- bare W(110), surface W atom (bonded to 10 W, and to 2 C of the adsorbate; 0.2 Å above the adsorbate-free surface's top heavy atom) beside the adsorbed product of the step Ru(dmbd)(CO)3 → Ru(dmbd)(CO)2* + CO* (dmbd = 2,3-dimethylbutadiene), coverage 0.88 per nm²: RPBE ΔSCF on r2SCAN+rVV10 geometries (remark: its lab check passed, but had no case like this; the product may have lower forms) W 4f7/2 BE (vs. E_F, one-point calibration to experiment) 31.43 eV, W 4f7/2 BE shift from the substrate signal 0.04 eV